First-principles data

crystal  symmetry  system  method  remark  result
tetragonal USn3  P4/mmm, No. 123  neutral missing Sn atom (VSn) (site 1 of 2), 32 atoms per supercell  DFT-PBEsol  -  mean density of states in a window of roughly ±0.4 eV centred on EF 1.735 states/eV per atom; net μ_spin per cell 0.000 Bohr magnetons; maximum local spin moment 1.846 Bohr magnetons
monoclinic Zn5SSe2Te2  Cm, No. 8  -  PET-OMat-S (machine-learned potential)  -  cell volume per atom 25 Å³ per atom
Ni5Si  -  (010) slab, about 11 Å thick, with platinum in place of the outermost nickel  HSE12s  doubtful  electron work function 4.8 eV
LaScPd2  P4/mmm  neutral La vacancy, 32-atom cell, from the pure elements  optPBE-vdW  doubtful: it includes the strain energy of another functional's geometry  formation enthalpy 0.7 eV
tetragonal LaAg2Al2(100) surface  P4/nmm, No. 129  11.0 Å thin film  DFT-r2SCAN  -  theoretical energy band gap 0.0 eV
MnBe3Se4  P-43m  -  DFT-r2SCAN  not the ground state  formation energy -0.9 eV atom⁻¹
monoclinic Pt2NiAgCu8  P2/m, No. 10  neutral antisite Ni on the Pt sublattice (NiPt), 24-atom supercell, elemental reference states  DFT-r2SCAN  -  formation enthalpy 0.8 eV
Cu2InAlS2Se2  C2  (100) surface, 13.8 Å film  DFT-PBEsol  -  conduction band minimum below the vacuum level 4.0 eV
tetragonal Pd3NiCu2(110) surface  P4/mmm, No. 123  8.3 Å thin film  DFT-HSE06  -  net magnetization 0.3 μB per atom
MoPt2-type WPt2(010) surface  -  9.9 Å thin film  DFT (LDA)  doubtful: it includes the strain energy of another functional's geometry  surface formation energy 3.4 J m⁻²
Ba2CaRuO6  I4/m  neutral Ba vacancy, 30-atom cell  DFT-r2SCAN  not the ground state  mean density of states in a window of roughly ±0.4 eV centred on EF 0.378 states/eV per atom; near-EF spin polarization 85.62 %; net μ_spin per cell 3.999 Bohr magnetons; maximum local spin moment 1.150 Bohr magnetons
L21 FeCo2Ge  -  -  MN15-L  -  mean density of states in a window of roughly ±0.4 eV centred on EF 0.218 states/eV per atom; near-EF spin polarization 27.39 %; maximum local spin moment 3.166 Bohr magnetons
monoclinic Mo4S2Te3Se3  Pm, No. 6  -  DFT (LDA)  doubtful: it includes the strain energy of another functional's geometry  ΔE_mix vs. Pmn21 Mo2STe3 and Pmn21 Mo2SSe3 20.28 meV atom⁻¹
trigonal Zn6S3Se2Te  P3m1, No. 156  neutral missing Se atom (VSe) (site 2 of 2), 36 atoms per supercell  DFT-r2SCAN  -  theoretical widest gap in the density of states around EF 0.679 eV; theoretical energy gap between occupied and unoccupied states 0.679 eV
U2CrN3  Immm  S substituting for N (next to 2 Cr), 6.67% S  r²SCAN+SOC  doubtful: the cells may be in different spin or electronic states, so their differences needn't come from the stated change  mean density of states in a window of roughly ±0.4 eV centred on EF 0.856 states/eV per atom; net μ_spin per cell 17.67 Bohr magnetons; maximum local spin moment 2.104 Bohr magnetons; maximum absolute local orbital moment 1.013 Bohr magnetons
rhombohedral Ge2BiGaTe5  R3m, No. 160  Ge-site Al (AlGe) (site 1 of 2), with 25% aluminum  TASK  -  mean density of states in a window of roughly ±0.4 eV centred on EF 0.238 states/eV per atom
monoclinic Ga6PAs5  Pm, No. 6  As-site Sn (SnAs) (site 3 of 5), 1-in-10 replacement  DFT-r2SCAN  -  unit-cell parameter a 6.927 Å; lattice parameter b 3.991 Å; cell parameter along the c axis 9.893 Å; mean dopant–neighbour distance over the 4 closest atoms 2.572 Å; per-atom volume change ΔV/V0 2.136 %
tetragonal Ta6Ir5Ru3Al2  I4mm, No. 107  -  vdW-DF2  doubtful: it includes the strain energy of another functional's geometry  ΔE_mix vs. P4/mmm Ta3Ru4Al and P4/mmm Ta3Ir4Al 26.74 meV atom⁻¹
KCuF3  Pm-3m  -  rMS-RPBEl  -  mean density of states in a window of roughly ±0.4 eV centred on EF 0.338 states/eV per atom
orthorhombic MgCuO2  Cmme, No. 67  neutral missing Cu atom (VCu), 32 atoms per supercell  DFT-HSE06  -  mean density of states in a window of roughly ±0.4 eV centred on EF 0.244 states/eV per atom
monoclinic Y2In4O9  Cm, No. 8  -  DFT-PBEsol  -  reciprocal of the direction-averaged inverse hole effective mass 1.431 mₑ; ΔE_mix vs. C2/m Y2O3 and C2/m In2O3 -4.427 meV atom⁻¹
rhombohedral RuRh2Pd(11-20) surface  R-3m, No. 166  5.4 Å thin film  DFT-r2SCAN  -  average nearest-neighbour interatomic distance 2.557 Å; extent of the slab's atomic coordinates along the surface normal 4.088 Å; shortest interatomic distance d_min 2.507 Å
tetragonal BeSiSb2(110) surface  I-42d, No. 122  8.2 Å thin film  LAK  doubtful: it includes the strain energy of another functional's geometry  surface formation energy 0.8 J m⁻²
RuAg2Zn5  Fmmm  neutral Ag vacancy, 32-atom cell  DFT-r2SCAN  -  mean density of states in a window of roughly ±0.4 eV centred on EF 0.333 states/eV per atom
triclinic AgCN4H4  P-1, No. 2  Ag-site Pt (PtAg), 1-in-4 replacement  r²SCAN+D3(BJ)-ATM  -  net μ_spin per cell 1 Bohr magnetons; maximum local spin moment 0.419 Bohr magnetons
rhombohedral AlPSe3  R3, No. 146  -  r²SCAN+D3(BJ)  -  reciprocal of the direction-averaged inverse hole effective mass 0.567 mₑ
tetragonal LaBiO2Te(100) surface  I4mm, No. 107  6.1 Å thin film  DFT-HSE06  -  theoretical energy band gap 0.7 eV
trigonal Y4CNS2  P-3m1, No. 164  -  DFT (LDA)  -  mean density of states in a window of roughly ±0.4 eV centred on EF 0.254 states/eV per atom
tetragonal Ba2InO3Br(100) surface  P4/nmm, No. 129  4.2 Å thin film  DFT-HSE06  -  theoretical lowest direct band-gap energy E_dir 2.882 eV
cubic Mg2FeH6  Fm-3m, No. 225  neutral missing Mg atom (VMg), 36 atoms per supercell  DFT (LDA)  -  theoretical widest gap in the density of states around EF 1.447 eV; theoretical energy gap between occupied and unoccupied states 0.000 eV
monoclinic SnPb4HgSe6  C2, No. 5  -  BEEF-vdW  doubtful: it includes the strain energy of another functional's geometry  formation energy -0.4 eV atom⁻¹
tetragonal Hg4SSeTe2  I-42m, No. 121  neutral missing Hg atom (VHg), 32 atoms per supercell  DFT-r2SCAN  -  average outward movement of the atoms coordinating the defect site -0.233 Å; maximum host-atom displacement Δr_max 0.323 Å